Simulation summary

[r2SCAN+rVV10] α-cristobalite SiO2(101) surface with 4.9 single silanol groups per nm², band of the symmetric C-H stretch of CH3 bonded to Si (2 modes per cell) at the reacting site after the step O-H* + SiMe3(OMe) → O-SiMe2(OMe)* + CH4, 1.6 nm² cell (remark: the product may have lower forms): bond length averaged over the stretching bonds = 1.094 Å, interatomic force constant along the bond axis, from the Cartesian Hessian = 30.1 eV/Å²